Calculated properties

r2SCAN gives ZnGeTeO6 (space group P312) a phononic thermal conductivity κph parallel to the crystallographic a axis at 300 K from the BTE at the r2SCAN level of 8.93 W/m·K, a r2SCAN lattice thermal conductivity κL in the b direction at 300 K from the phonon Boltzmann equation of 8.93 W/m·K, a lattice contribution to the c-axis thermal conductivity at 300 K from Boltzmann transport theory at the r2SCAN level of 5.52 W/m·K, a Λ at κ_cum/κL = 0.5 (r2SCAN phonon BTE, 300 K) of 27.5 nm, an isotopically pure average lattice thermal conductivity at 300 K (r2SCAN, BTE) of 7.93 W/m·K and a relative weight of four-phonon processes in the scattering of heat-conducting phonons at 300 K (r2SCAN Boltzmann transport) of 12.8 %.

r2SCAN+rVV10 gives the (2 1 0) surface of KAg3S2 (potassium silver sulfide) (space group Fd-3m) (remark: perhaps lowered by a distortion) a surface energy σ of 0.48 J/m².

r2SCAN predicts that the (20-21) surface of Sr-Pd-Ga compound Sr2PdGa3 (space group P6/mmm) has a surface energy σ of 0.71 J/m².

Boltzmann equation in r2SCAN predicts that indium pyrosilicate (space group C2/m) has a relative coherence contribution to the lattice thermal conductivity at 300 K (BTE, r2SCAN) of 2.81 %, a κL,max/κL,min (r2SCAN, 300 K) of 1.41, a minimum over directions of the r2SCAN lattice thermal conductivity (LTC) at 300 K of 7.71 W/m·K, a r2SCAN average phonon linewidth-to-frequency ratio at 300 K of 1.6 % and a direction-averaged lattice contribution to the thermal conductivity at 300 K from Boltzmann transport theory at the r2SCAN level of 9.19 W/m·K.

r2SCAN+rVV10 gives CaGeSe2 (space group R-3m) a compression modulus of 58 GPa.

r2SCAN gives the (2 1 0) surface of NbNiSi (niobium nickel silicide) (space group Pnma) (spin-unpolarized) a surface energy σ of 2.35 J/m².

r2SCAN predicts that the (0 1 0) surface of Ba3TiNb4O15 (barium titanium niobium oxide) (space group Pc) has a surface energy σ of 1.19 J/m².

Meep, on r2SCAN predicts that the V-Pt-Al compound VPtAl (space group P63/mmc) has an extinction ratio of the wire-grid polariser at a wavelength of 365 nm of 26.7 dB and a wire-grid transmission for the passed polarisation at 365 nm of 65 %.

r2SCAN+rVV10 predicts that Hg3SbI2Cl (space group Pm) has a lowest hole effective mass in any crystal direction of 0.07 m_e, a maximum eigenvalue of the hole effective-mass tensor of 2.36 m_e, a hole density-of-states effective mass of 0.58 m_e, a VB1–VB2 splitting at the VBM of 0.47 eV, a minimum splitting between the top two valence bands near the VBM of 0.34 eV and an abs(Ev↑ − Ev↓) of 0.00 eV.

r2SCAN predicts that the Bi2OF4(1 1 0) surface (space group C2/c) has a surface energy σ of 0.32 J/m².

rev-vdW-DF2 gives the Sr-Ir compound Sr3Ir (space group Pnma) a volume per atom of 34.2 A^3/atom.

r2SCAN predicts that GdInO3 (space group P63cm) (temperature: 400) (remark: without scattering by spins) has a lattice thermal conductivity along the most conductive direction at 400 K (BTE, r2SCAN) of 9.66 W/m·K, an isotopically pure average lattice thermal conductivity at 400 K (r2SCAN, BTE) of 9.00 W/m·K, a phononic thermal conductivity κph parallel to the crystallographic a axis at 400 K from the BTE at the r2SCAN level of 8.49 W/m·K, a r2SCAN lattice thermal conductivity κL in the b direction at 400 K from the phonon Boltzmann equation of 8.49 W/m·K and a lattice contribution to the c-axis thermal conductivity at 400 K from Boltzmann transport theory at the r2SCAN level of 9.66 W/m·K.